Simulation summary

BaGe in Cmcm, (001) surface, ending in half a plane of BaGe over BaGe by r2SCAN -> work function φ 2.49 eV
Ni3 Sb1 (010) surface in Pmmn, terminated by a half-occupied layer of NiSb, with 2 Ni beneath by r2SCAN -> work function φ 4.68 eV
P4 V1 (010) surface in C2/c, terminated by 2 P, with 2 P and V beneath by r2SCAN -> work function φ 4.62 eV
Ge2 Mn1 Ru1 Y1 (001) surface in I-4m2, terminated by a half-occupied layer of Y, with Ge beneath by r2SCAN -> work function φ 2.74 eV
HfRh4Zn3 in P4/mmm, (101) surface, ending in half a plane of Rh over 2 Zn by r2SCAN -> work function φ 4.67 eV
YRhPtSi2 in P4/nmm, (001) surface, ending in Si over 2 Rh by r2SCAN -> work function φ 4.91 eV
C15 GdIr₂ (111) surface, Gd-terminated, with 3 Ir beneath by r2SCAN -> work function φ 2.09 eV
ordered CaIn₄.₅Ga₀.₅ (001) surface in P4/mmm, Ca-terminated, with In beneath by r2SCAN -> work function φ 2.92 eV
Au1 Mg4 Pd3 (0001) surface in R-3m, Mg-terminated, with Pd and Mg beneath by r2SCAN -> work function φ 3.40 eV
ordered BaIn₀.₅Ga₁.₅Al₂ (100) surface in P-4m2, BaGa₂Al₂-terminated, with BaInGaAl₂ beneath by r2SCAN -> work function φ 3.47 eV
Fe2 Si2 Tb1 (101) surface in I4/mmm, Tb-terminated, with Fe beneath by r2SCAN -> work function φ 2.46 eV
Co3 Cu1 O16 P4 (10-1) surface in Pm, terminated by 2 O, with O and Co beneath by r2SCAN -> work function φ 8.18 eV